individual Ag atom on the (100) surface of Pt; transition-state theory on PBEsol with r2SCAN+rVV10's prefactor (remark: the same calculation in r2SCAN+rVV10 missed its lab check on barriers); rate constant k_hop(25 °C) per path, easiest direction 200 s⁻¹; rate constant k_hop(100 °C) per path, easiest direction 21000 s⁻¹; rate constant k_hop(250 °C) per path, easiest direction 4.4e+06 s⁻¹; rate constant k_hop(400 °C) per path, easiest direction 8.3e+07 s⁻¹
a single Hf adatom on monolayer WS2; transition-state theory on r2SCAN+rVV10 (remark: this method missed its lab check on barriers; the adatom is metastable, as it's lower once it enters or rearranges the surface; functionals disagree on its spin); rate constant k_hop(25 °C) per path, easiest direction 5.9 s⁻¹; rate constant k_hop(100 °C) per path, easiest direction 1300 s⁻¹; rate constant k_hop(250 °C) per path, easiest direction 600000 s⁻¹; rate constant k_hop(400 °C) per path, easiest direction 1.8e+07 s⁻¹